Computed values

Q: What does PET-OMat-S (machine-learned potential) give for Zn2Cu4Ca [No. 139]?
A: The Hill shear modulus is 30.07 GPa, the E_Hill is 80.66 GPa, the stiffness matrix element C11 is 125.1 GPa, the stiffness matrix element C12 is 78.86 GPa, the stiffness matrix element C13 is 48.57 GPa and the stiffness matrix element C33 is 159.0 GPa.

Q: What does TM give for MgZr2In5 [Pbam]?
A: The DOS within ~0.4 eV of E_F is 0.423 states/eV per atom.

Task: estimate the PBEsol result for a neutral Al-on-I antisite (next to 1 I and 4 La) in La3Al2I2 [P-1] (28-atom cell).
Answer: DOS within ~0.4 eV of E_F 0.675 states/eV per atom

Task: estimate the rev-vdW-DF2 result for a neutral V_Sn center (next to 2 S and 4 Se) in ordered SnS0.5Se1.5 [No. 31] (24-atom cell, from the pure elements).
Answer: defect formation enthalpy ΔH_f 2.54 eV

Q: What does vdW-DF2 give for a (11-20) slab of C40 TiSi2 (3.9 Å film)?
A: The DOS within ~0.2 eV of E_F is 0.800 states/eV per atom.

Q: What does r2SCAN give for a Zr_Nb center in Co4RuNb [No. 216] (1 in 4)?
A: The DOS within ~0.4 eV of E_F is 0.891 states/eV per atom, the spin polarization near E_F is -48.52 %, the net μ_spin per cell is 30.59 Bohr magnetons and the largest local magnetic moment (spin contribution) is 1.905 Bohr magnetons.

Task: estimate the PBEsol+D3 result for a two-dimensional (2D) nanosheet of CuSe2Cl [No. 14] (2 layers).
Answer: E_vac − E_CBM 4.87 eV

Q: What does PET-OMat-S (machine-learned potential) give for SnAu2BaSe2S2 [No. 5]?
A: The Hill shear modulus is 7.27 GPa, the E_Hill is 19.78 GPa, the highest phonon frequency at q = 0 for the cell used in the calculation is 308.7 cm-1, the mixing energy relative to BaAu2SnS4 and BaAu2SnSe4 in the I222 structure is 3.811 meV atom⁻¹, the Poisson's ratio (Voigt–Reuss–Hill average) is 0.360 and the polycrystalline longitudinal sound velocity is 2.322 km s⁻¹.

Task: estimate the PBEsol result for the (110) surface of Sr4AuGa [P4/mmm] (10.9 Å film).
Answer: average nearest-neighbour interatomic distance 3.174 angstrom, vertical distance between the film's topmost and bottommost nuclei 8.304 angstrom and separation of the closest pair of atoms 3.095 angstrom

Task: estimate the r2SCAN result for a (110) slab of L10 CdPd (6.4 Å film).
Answer: surface energy γ 1.14 J m-2

Task: estimate the PBEsol+D3(BJ) result for a (10-11) slab of Zn3Mg4 [No. 176] (7.7 Å film).
Answer: DOS within ~0.2 eV of E_F 0.361 states/eV per atom

Q: What does r2SCAN give for the (0001) surface of Ag3InGa3 [P63/mmc] (9.5 Å film)?
A: The calculated bandgap energy is 0.00 eV.

Task: estimate the HSE06 result for a neutral V_Zn center in ZnIrLa [No. 62] (24-atom cell).
Answer: DOS within ~0.4 eV of E_F 0.392 states/eV per atom

Task: estimate the PET-OMat-S (machine-learned potential) result for the (110) surface of Pd4Te [P-421c] (7.6 Å film).
Answer: surface energy γ 0.97 J m-2

Task: estimate the r2SCAN result for a neutral V_Ta center in Ti3TaC4 [No. 221] (32-atom cell).
Answer: DOS within ~0.4 eV of E_F 0.224 states/eV per atom

Q: What does r2SCAN give for the (110) surface of Sc3Pd2 [P4/mmm] (9.2 Å film)?
A: The surface energy γ is 1.19 J m-2.

Task: estimate the r²SCAN+D3(BJ) result for a neutral O_i center in W2Nb2S7Te [No. 156] (36-atom cell).
Answer: DOS within ~0.4 eV of E_F 0.361 states/eV per atom

Task: estimate the r2SCAN result for a (101) slab of In2Ir [No. 140] (6.4 Å film).
Answer: surface energy γ 0.84 J m-2

Q: What does HSE06 give for a Ni_Cu center (next to 4 Cr and 8 Pt) in Cu3Pt4Cr [No. 12] (1 in 12) (remark: doubtful: the average over energy may be far from the value at the Fermi level itself, and can even change the other way)?
A: The spin polarization near E_F is 8.40 %.

Q: What does r²SCAN+SOC give for a (100) slab of Bi2CuY [No. 129] (9.0 Å film)?
A: The DOS within ~0.2 eV of E_F is 0.385 states/eV per atom.

Task: estimate the BEEF-vdW result for Ga5PAs2Sb2 [No. 8] (remark: doubtful: the gap is so narrow that the bands may be crossed or inverted).
Answer: calculated lowest direct band-gap energy E_dir 0.145 eV

Task: estimate the WC result for a (101) slab of InTe [No. 140] (5.4 Å film).
Answer: ionization potential 4.66 eV

Task: estimate the PET-OMat-S (machine-learned potential) result for Pd2IrLa3Mg3 [No. 189] (remark: without LO-TO splitting).
Answer: highest-frequency Γ mode without LO–TO splitting 268 cm-1

Q: What does vdW-DF3-opt1 give for a neutral Zn_Sc center (8-fold site) in AlZn3Sc4 [No. 166] (32-atom cell, from the pure elements) (remark: doubtful: it includes the strain energy of another functional's geometry)?
A: The defect formation enthalpy ΔH_f is 1.00 eV.